{"compound": "Nb6PtGe", "space_group": "#200", "system": "neutral Nb antisite on the Ge site, 32-atom cell, from the pure elements", "method": "PBEsol", "formation energy [eV]": 0.67}
{"compound": "BaLa2O4", "space_group": "#227", "system": "Sr atom occupying a Ba lattice site, 1 in 4", "method": "HSE06", "computed widest gap near the Fermi level [eV]": 4.913, "computed gap between filled and empty levels [eV]": 4.913}
{"compound": "Zr6RhAl2", "space_group": "P-62m", "system": "neutral Zr-on-Al antisite, 27-atom cell", "method": "HSE06", "density of states within about 0.4 eV of the Fermi level [states/eV per atom]": 0.761}
{"compound": "HfTi3Si2C6", "space_group": "#156", "system": "Ta atom occupying a Hf lattice site, 1 in 4", "method": "r²SCAN", "lattice constant a [Å]": 3.280, "lattice constant c [Å]": 16.16, "mean distance from the doped site to its 4 nearest neighbours [Å]": 2.036, "change in volume per atom [%]": -0.540}
{"compound": "IrPt8", "space_group": "#139", "method": "vdW-DF-cx", "density of states within about 0.2 eV of the Fermi level [states/eV per atom]": 1.817}
{"compound": "Ca4IrCu (001)", "space_group": "#15", "system": "8.0 Å film", "method": "PET-OMAD-S (machine-learned potential)", "surface energy [J/m2]": 0.60}
{"compound": "Sr3CaY2O6", "space_group": "#8", "method": "r²SCAN", "density of states within about 0.4 eV of the Fermi level [states/eV per atom]": 0.215, "energy of mixing from Ca2YO3 and Sr2YO3 in the P-3m1 structure [meV/atom]": 10.83}
{"compound": "BaPbAl4O8", "space_group": "#6", "method": "SCAN", "remark": "doubtful", "electron effective mass [m_e]": 4.27}
{"compound": "Ta8Rh", "system": "(110) surface slab, about 14 Å thick, with Nb for the outermost Ta", "method": "HSE06", "density of states within about 0.2 eV of the Fermi level [states/eV per atom]": 0.744}
{"compound": "W2MoS6", "space_group": "#8", "system": "two-dimensional (2D) nanosheet, 1 layer", "method": "LDA", "computed band gap [eV]": 1.71}
{"compound": "BaMnRhP2", "space_group": "#119", "method": "MACE-MPA-0 (machine-learned potential)", "bulk modulus [GPa]": 63}
{"compound": "Mg4Rh3Ni", "space_group": "#166", "system": "Sn atom occupying a Mg lattice site (next to 3 Ni and 5 Rh), 1 in 16", "method": "r²SCAN", "lattice constant a [Å]": 4.351, "lattice constant c [Å]": 21.34, "mean distance from the doped site to its 8 nearest neighbours [Å]": 2.646, "change in volume per atom [%]": 0.645}
{"compound": "PtSbAs (001)", "space_group": "#14", "system": "9.4 Å film", "method": "PBEsol", "density of states within about 0.2 eV of the Fermi level [states/eV per atom]": 0.263}
{"compound": "Pd5Cu4 (110)", "space_group": "#139", "system": "11.4 Å film", "method": "PBEsol", "density of states within about 0.2 eV of the Fermi level [states/eV per atom]": 0.840}
{"compound": "CSi3", "space_group": "#67", "method": "HSE06", "density of states within about 0.4 eV of the Fermi level [states/eV per atom]": 0.071}
{"compound": "famatinite-type Cu3SbSe4", "system": "Bi atom occupying a Cu lattice site (site 2 of 2), 1 in 24", "method": "r²SCAN", "density of states within about 0.4 eV of the Fermi level [states/eV per atom]": 0.363}